Simulation summary

r²SCAN gives C on B's site next to O on N's site in BN in F-43m (charge 0, C3v symmetry) a C–N separation averaged over 3 neighbours of the defect's carbon atom (96-site supercell, single-k-point sampling) of 1.465 Å, an O–B separation averaged over 3 neighbours of the defect's oxygen atom (96-site supercell, single-k-point sampling) of 1.518 Å and a total spin magnetic moment of 0 Bohr magnetons.